Relaxed structures from a DFT study of interstitial Li at the P core of the 30° Shockley partial in InP (F-43m)

They can include metastable forms and reference structures, such as a clean host or a free molecule. Learned potentials proposed many of the starting structures, and made any amorphous part.

The defect in the dipole's cell (In288LiP288, charge -1), relaxed in r2SCAN:
577
Lattice="22.3452 -20.4671 0.9988 21.172 20.4671 -0.9253 0 0 16.707" pbc="T T T"
P 13.008 9.801 -0.427
In 27.553 7.233 -0.254
In 15.439 10.63 -0.288
In 29.919 10.68 -0.326
P 15.472 13.191 -0.254
P 17.89 6.382 -0.248
P 25.147 6.379 -0.199
In 20.311 7.225 -0.202
P 20.29 9.781 -0.212
P 27.525 9.791 -0.248
In 22.705 10.634 -0.201
P 22.718 13.192 -0.155
In 17.897 14.039 -0.171
In 25.128 14.054 -0.18
P 17.971 16.596 -0.073
P 25.175 16.61 -0.092
In 15.79 0.426 0.034
In 20.397 17.463 -0.048
P 13.374 -0.403 0.083
In 28.001 -2.98 0.226
In 13.502 -2.959 0.33
P 32.98 -3.743 0.363
In 32.953 -6.323 0.474
P 8.747 -7.243 0.65
In 11.157 -6.406 0.554
P 11.14 -3.866 0.639
In 6.408 -2.976 0.775
In 35.42 -2.93 0.849
P 6.569 -0.419 0.921
In 4.189 0.439 1.016
P 42.957 -0.446 1.105
In 11.023 0.226 1.152
In 40.567 0.421 1.172
P 4.412 2.994 1.244
P 35.619 -0.399 1.283
In 6.853 3.834 1.306
P 6.919 6.396 1.404
In 35.925 3.885 1.52
P 11.761 2.82 1.563
P 35.969 6.436 1.562
In 9.36 7.198 1.59
In 11.793 10.669 1.648
P 33.52 3.127 1.688
In 14.229 3.815 1.748
P 14.203 6.364 1.731
In 31.146 7.294 1.706
P 31.132 9.838 1.74
P 28.762 6.389 1.827
In 16.649 7.198 1.831
P 16.644 9.762 1.811
In 26.314 10.632 1.848
P 19.176 2.962 1.922
P 26.427 2.969 1.948
In 28.826 3.828 1.884
P 21.521 6.37 1.892
In 23.933 7.221 1.888
P 23.905 9.777 1.884
In 19.067 10.618 1.875
P 19.093 13.178 1.919
P 26.314 13.186 1.896
In 21.51 14.039 1.941
P 31.266 -0.454 1.973
In 21.588 3.815 1.953
P 21.574 16.597 2.037
In 23.989 17.47 2.015
P 24.182 -0.444 2.094
In 19.334 0.411 2.106
In 26.58 0.415 2.061
P 16.937 -0.435 2.175
P 19.528 -17.487 2.301
In 21.936 -16.625 2.252
P 22.007 -14.066 2.336
In 24.423 -13.213 2.335
In 21.997 -6.396 2.335
P 21.933 -3.841 2.255
P 29.236 -3.84 2.347
In 17.088 -2.991 2.29
In 24.345 -2.995 2.26
In 33.509 0.661 2.331
Li 13.473 0.94 2.343
In 17.201 -13.196 2.401
P 24.447 -10.653 2.366
P 17.204 -10.644 2.431
In 19.611 -9.798 2.377
In 26.868 -9.808 2.406
P 19.588 -7.243 2.359
P 26.859 -7.249 2.376
In 29.281 -6.397 2.449
P 14.7 -3.848 2.407
In 31.656 -2.952 2.387
P 31.727 -10.689 2.542
In 14.754 -6.395 2.451
In 12.375 -9.805 2.567
P 12.359 -7.26 2.618
P 34.166 -7.221 2.59
In 7.544 -6.415 2.756
In 36.601 -6.404 2.823
P 7.561 -3.873 2.842
In 9.943 -2.96 2.762
P 36.661 -3.844 2.919
In 39.109 -3.014 3.02
P 2.988 -0.436 3.093
In 7.807 0.362 3.057
P 39.368 -0.465 3.241
In 0.598 0.428 3.152
P 10.138 -0.506 3.353
In 36.979 0.37 3.353
P 8.05 2.929 3.392
P 37.096 2.954 3.573
In 10.533 3.624 3.663
P 10.571 6.245 3.68
In 34.773 7.271 3.666
In 32.379 3.987 3.804
P 32.343 6.515 3.797
In 12.967 7.186 3.816
P 12.999 9.766 3.752
In 29.923 10.648 3.846
P 15.468 2.869 3.887
P 17.866 6.338 3.929
In 27.553 7.231 3.918
P 27.521 9.784 3.926
In 15.424 10.619 3.89
P 15.455 13.185 3.922
P 22.812 2.964 4.046
P 30.035 2.967 3.959
In 17.892 3.771 3.975
In 25.214 3.818 4.028
P 25.148 6.374 3.973
In 20.287 7.199 3.973
P 20.276 9.76 3.963
In 22.691 10.619 3.975
P 22.706 13.177 4.021
In 17.881 14.032 4.009
In 25.116 14.039 3.995
In 30.126 0.388 4.1
P 17.945 16.591 4.115
P 25.162 16.596 4.09
In 20.368 17.46 4.132
P 27.737 -0.453 4.186
P 20.587 -0.444 4.182
In 22.978 0.413 4.17
P 23.127 -17.479 4.338
In 25.549 -16.618 4.337
In 20.719 -2.996 4.338
P 13.312 -0.513 4.287
In 15.711 0.282 4.34
In 18.315 -16.634 4.398
P 25.627 -14.058 4.426
In 20.796 -13.214 4.429
P 23.211 -7.247 4.43
In 18.378 -6.4 4.449
P 18.321 -3.847 4.373
P 25.568 -3.848 4.368
In 27.987 -2.995 4.409
P 18.389 -14.071 4.476
In 28.053 -13.211 4.486
P 20.814 -10.655 4.462
P 28.09 -10.646 4.506
In 16.001 -9.804 4.529
In 23.228 -9.804 4.451
P 15.978 -7.256 4.521
In 25.629 -6.404 4.453
P 32.992 -3.732 4.537
In 13.518 -3.001 4.528
P 13.599 -10.655 4.626
In 30.519 -9.801 4.61
P 30.534 -7.225 4.556
In 32.954 -6.316 4.649
In 11.152 -6.44 4.733
P 8.742 -7.276 4.823
P 11.138 -3.906 4.802
In 6.399 -3.005 4.955
In 35.458 -2.974 5.019
P 6.543 -0.448 5.126
In 33.593 0.653 5.128
In 4.173 0.439 5.203
P 42.886 -0.445 5.289
In 40.496 0.422 5.372
P 4.407 2.992 5.426
P 35.837 -0.475 5.485
In 6.853 3.824 5.472
P 6.917 6.386 5.579
In 35.95 3.892 5.678
P 35.975 6.44 5.744
In 9.363 7.176 5.737
P 11.815 2.832 5.841
In 11.79 10.662 5.819
P 33.562 3.103 5.862
P 14.22 6.322 5.908
In 31.138 7.29 5.907
P 31.129 9.829 5.926
In 14.238 3.743 5.955
In 28.814 3.828 6.026
P 28.755 6.386 6
In 16.641 7.193 6.003
P 16.643 9.757 5.983
In 19.064 10.612 6.049
In 26.31 10.617 6.023
P 19.176 2.965 6.082
P 26.417 2.967 6.12
In 21.588 3.816 6.119
P 21.521 6.37 6.065
In 23.934 7.216 6.06
P 23.9 9.77 6.059
P 19.089 13.171 6.092
P 26.302 13.169 6.072
In 21.503 14.033 6.114
P 31.47 -0.383 6.177
P 21.558 16.591 6.207
In 23.966 17.467 6.185
P 17.07 -0.474 6.346
P 24.158 -0.448 6.284
In 19.426 0.424 6.272
In 26.545 0.414 6.26
In 21.917 -16.62 6.43
P 21.933 -3.844 6.439
In 24.342 -2.997 6.441
In 12.119 0.307 6.381
P 19.507 -17.486 6.479
P 21.998 -14.061 6.513
In 24.413 -13.203 6.512
P 24.444 -10.644 6.543
P 19.586 -7.244 6.542
In 21.995 -6.399 6.515
P 29.261 -3.816 6.521
In 17.13 -3.026 6.477
In 17.206 -13.195 6.577
P 17.204 -10.644 6.615
In 19.611 -9.799 6.556
In 26.866 -9.797 6.585
P 26.866 -7.236 6.553
In 14.779 -6.446 6.63
In 29.291 -6.379 6.623
P 14.752 -3.906 6.57
In 31.683 -2.908 6.563
P 31.728 -10.706 6.708
In 12.388 -9.865 6.734
P 12.392 -7.333 6.759
P 34.161 -7.228 6.764
In 7.535 -6.455 6.924
In 9.953 -3.131 6.939
In 36.595 -6.411 7.01
P 7.538 -3.913 7.023
P 36.646 -3.853 7.126
In 39.085 -3 7.209
In 7.668 0.417 7.25
P 2.933 -0.437 7.251
In 0.56 0.435 7.31
P 39.306 -0.446 7.461
In 36.916 0.451 7.606
P 8.076 2.948 7.569
P 9.938 -0.643 7.709
P 37.093 3.007 7.766
In 10.557 3.711 7.861
P 10.57 6.301 7.86
In 34.766 7.261 7.855
P 13.004 9.773 7.924
In 32.363 3.899 7.955
P 32.352 6.451 7.969
In 12.99 7.195 7.972
In 29.914 10.642 8.025
P 15.549 2.955 8.08
P 29.996 2.998 8.127
P 17.891 6.374 8.102
In 20.309 7.219 8.149
In 27.55 7.219 8.098
P 20.284 9.775 8.14
P 27.517 9.773 8.103
In 15.431 10.618 8.064
P 15.465 13.181 8.098
In 30.179 0.451 8.208
P 22.812 2.966 8.22
In 17.959 3.818 8.16
In 25.217 3.819 8.206
P 25.143 6.373 8.151
In 22.698 10.624 8.151
P 22.702 13.18 8.197
In 17.889 14.032 8.182
In 25.111 14.034 8.168
P 27.785 -0.435 8.337
P 17.957 16.59 8.282
P 25.136 16.588 8.257
In 20.378 17.461 8.312
P 13.515 -0.503 8.398
P 20.59 -0.441 8.39
In 15.847 0.421 8.375
In 22.977 0.415 8.372
P 23.117 -17.475 8.511
In 25.539 -16.608 8.508
P 25.578 -3.837 8.545
In 20.725 -2.994 8.523
In 18.324 -16.621 8.585
P 25.622 -14.051 8.6
In 20.796 -13.208 8.61
P 20.816 -10.649 8.643
In 23.229 -9.799 8.631
P 23.216 -7.241 8.609
In 18.38 -6.41 8.64
In 25.633 -6.394 8.628
P 18.33 -3.858 8.576
In 13.563 -3.046 8.65
In 27.998 -2.979 8.579
P 18.389 -14.061 8.659
In 28.052 -13.215 8.659
P 28.088 -10.65 8.68
In 15.994 -9.817 8.719
P 15.979 -7.268 8.721
P 30.531 -7.231 8.728
P 32.978 -3.743 8.715
P 13.587 -10.657 8.83
In 30.518 -9.808 8.775
In 32.95 -6.324 8.824
In 11.188 -6.572 8.869
P 11.241 -4.06 8.891
P 8.745 -7.286 8.995
In 6.359 -3.01 9.113
In 35.419 -2.93 9.201
P 6.387 -0.448 9.26
In 4.056 0.467 9.368
P 42.924 -0.448 9.479
In 40.541 0.422 9.534
P 35.622 -0.398 9.638
P 4.401 3.005 9.598
In 6.861 3.826 9.647
P 6.917 6.388 9.757
In 35.925 3.884 9.882
P 35.969 6.435 9.934
In 9.357 7.205 9.918
P 9.977 -0.638 9.963
P 11.895 2.928 9.998
P 33.519 3.127 10.046
In 11.795 10.669 9.991
In 14.308 3.819 10.136
P 14.247 6.379 10.082
In 31.147 7.289 10.063
P 31.133 9.834 10.099
In 28.825 3.828 10.239
P 21.529 6.377 10.243
P 28.762 6.387 10.183
In 16.671 7.224 10.18
In 23.94 7.225 10.241
P 16.657 9.782 10.163
P 23.91 9.781 10.236
In 19.078 10.63 10.228
In 26.319 10.631 10.198
P 26.316 13.186 10.241
P 31.267 -0.452 10.329
P 19.192 2.973 10.272
P 26.426 2.97 10.301
In 21.602 3.821 10.3
P 19.097 13.188 10.273
In 21.513 14.042 10.296
In 12.259 0.413 10.376
In 26.585 0.417 10.423
P 21.57 16.599 10.392
In 23.983 17.468 10.369
P 16.995 -0.44 10.5
P 24.189 -0.442 10.466
In 19.379 0.425 10.46
In 21.921 -16.618 10.61
P 21.94 -3.841 10.622
In 24.35 -2.993 10.621
P 19.516 -17.486 10.658
P 21.999 -14.061 10.691
In 24.413 -13.206 10.692
P 24.443 -10.647 10.721
In 19.613 -9.801 10.739
P 19.593 -7.247 10.729
P 26.857 -7.242 10.728
In 22.001 -6.396 10.696
P 29.235 -3.837 10.699
In 17.118 -2.994 10.652
In 31.655 -2.95 10.74
In 33.511 0.661 10.688
In 17.201 -13.199 10.763
P 17.205 -10.646 10.802
In 26.863 -9.801 10.758
In 14.765 -6.42 10.809
In 29.28 -6.394 10.797
P 14.732 -3.868 10.76
P 31.726 -10.684 10.885
In 12.381 -9.824 10.94
P 34.165 -7.221 10.94
In 9.98 -3.09 10.858
P 12.369 -7.279 10.992
In 7.546 -6.426 11.09
In 36.6 -6.403 11.174
P 7.572 -3.876 11.156
In 7.831 0.427 11.171
P 36.659 -3.844 11.273
In 39.106 -3.014 11.379
P 2.95 -0.439 11.466
In 0.569 0.434 11.524
P 39.365 -0.466 11.61
In 36.976 0.368 11.715
P 8.141 2.936 11.718
P 37.095 2.952 11.933
In 10.604 3.749 12.024
P 10.582 6.331 12.029
In 34.771 7.286 12.036
In 13.002 7.222 12.147
P 13.01 9.795 12.101
In 32.379 3.992 12.161
P 32.344 6.521 12.157
In 15.437 10.639 12.24
In 29.93 10.673 12.198
P 15.548 2.979 12.268
P 30.035 2.971 12.315
In 17.968 3.824 12.344
P 17.899 6.381 12.282
P 25.153 6.382 12.328
In 20.317 7.226 12.327
In 27.558 7.244 12.273
P 20.296 9.784 12.317
P 27.529 9.8 12.28
In 22.711 10.637 12.329
P 15.463 13.202 12.276
In 25.139 14.057 12.345
P 22.814 2.971 12.402
In 25.217 3.824 12.383
P 22.727 13.196 12.373
In 17.89 14.042 12.365
P 25.202 16.617 12.428
P 13.346 -0.462 12.525
P 27.74 -0.451 12.547
In 15.738 0.435 12.534
In 22.972 0.418 12.538
In 30.128 0.391 12.458
P 17.954 16.598 12.472
In 20.378 17.463 12.493
P 20.577 -0.437 12.559
P 23.122 -17.475 12.69
In 25.544 -16.611 12.69
P 18.319 -3.84 12.747
P 25.573 -3.846 12.727
In 20.72 -2.989 12.7
In 18.313 -16.634 12.758
P 18.39 -14.072 12.836
P 25.623 -14.052 12.779
In 20.797 -13.214 12.79
In 28.048 -13.204 12.832
P 20.818 -10.655 12.823
In 23.23 -9.803 12.81
P 23.216 -7.246 12.79
In 18.376 -6.395 12.814
In 25.633 -6.401 12.81
In 13.495 -3.011 12.822
In 27.991 -2.994 12.766
P 28.089 -10.641 12.854
In 15.999 -9.792 12.897
P 15.972 -7.241 12.898
P 30.534 -7.217 12.904
P 32.992 -3.73 12.889
P 13.594 -10.634 13.014
In 30.516 -9.789 12.952
In 11.131 -6.349 13.048
In 32.955 -6.313 12.999
P 11.078 -3.768 13.064
P 8.744 -7.243 13.172
In 6.444 -2.979 13.282
P 6.693 -0.418 13.347
In 35.458 -2.974 13.374
In 4.268 0.432 13.492
In 33.594 0.654 13.486
P 42.895 -0.445 13.67
In 40.503 0.421 13.739
P 35.834 -0.476 13.845
P 4.436 2.989 13.758
In 6.876 3.827 13.795
P 6.925 6.392 13.913
In 35.95 3.895 14.035
P 35.978 6.443 14.102
In 9.352 7.231 14.081
P 11.879 2.966 14.177
P 33.562 3.105 14.217
In 11.796 10.679 14.169
In 14.297 3.838 14.316
P 14.247 6.395 14.26
In 31.142 7.315 14.262
P 16.661 9.791 14.337
P 31.13 9.859 14.282
In 28.815 3.839 14.381
P 21.53 6.377 14.422
P 28.76 6.399 14.356
In 16.673 7.233 14.355
In 23.942 7.228 14.417
P 23.914 9.785 14.415
In 19.084 10.633 14.403
In 26.323 10.641 14.379
P 19.109 13.191 14.446
P 26.323 13.198 14.426
P 31.472 -0.383 14.533
P 19.188 2.973 14.455
P 26.419 2.973 14.476
In 21.601 3.82 14.483
In 21.526 14.049 14.468
In 24.013 17.481 14.534
P 16.944 -0.435 14.644
P 24.155 -0.445 14.646
In 19.347 0.421 14.623
In 26.543 0.419 14.618
In 12.222 0.452 14.583
P 21.595 16.606 14.559
P 19.512 -17.486 14.834
In 21.922 -16.622 14.788
P 21.933 -3.842 14.798
In 17.086 -2.992 14.818
In 24.343 -2.995 14.799
P 22.003 -14.064 14.87
In 17.208 -13.191 14.935
In 24.417 -13.205 14.872
P 24.45 -10.646 14.899
In 19.614 -9.795 14.914
In 26.871 -9.797 14.938
P 19.588 -7.241 14.901
P 26.871 -7.236 14.907
In 21.998 -6.396 14.872
P 14.686 -3.829 14.929
P 29.264 -3.816 14.876
In 31.686 -2.907 14.918
P 17.207 -10.639 14.973
In 14.748 -6.385 14.982
In 29.295 -6.38 14.978
P 31.726 -10.666 15.058
In 12.366 -9.768 15.094
P 12.338 -7.211 15.123
P 34.165 -7.214 15.117
In 7.553 -6.403 15.281
In 9.971 -2.996 15.284
In 36.6 -6.404 15.365
P 7.574 -3.853 15.368
P 36.651 -3.848 15.48
In 7.728 0.487 15.535
In 39.09 -2.998 15.565
P 10.059 -0.451 15.569
P 3.045 -0.425 15.582
In 0.642 0.428 15.657
P 39.308 -0.446 15.822
P 8.082 3.011 15.913
In 36.918 0.451 15.962
P 37.098 3.005 16.118
In 10.553 3.807 16.182
P 10.562 6.372 16.198
In 34.761 7.285 16.199
In 32.363 3.908 16.307
P 32.352 6.461 16.319
In 12.987 7.23 16.317
P 15.542 2.973 16.438
P 29.998 3.002 16.479
In 17.96 3.827 16.524
In 30.18 0.455 16.56
P 22.812 2.967 16.583
In 25.218 3.822 16.563
P 20.544 -0.439 16.731
P 27.788 -0.435 16.689
In 22.944 0.414 16.718
P 23.14 -17.479 16.858
In 18.329 -16.623 16.939
In 25.564 -16.623 16.856
P 25.635 -14.062 16.95
P 18.3 -3.838 16.91
P 25.582 -3.84 16.898
In 20.704 -2.991 16.87
P 18.395 -14.063 17.011
In 20.802 -13.21 16.965
In 28.063 -13.22 17.007
P 20.822 -10.651 16.995
P 28.093 -10.654 17.031
In 23.235 -9.8 16.985
P 23.221 -7.243 16.962
In 18.365 -6.394 16.984
In 25.638 -6.396 16.983
In 15.988 -9.793 17.064
In 30.519 -9.803 17.139
P 15.959 -7.24 17.06
P 30.533 -7.228 17.087
P 13.578 -10.627 17.163
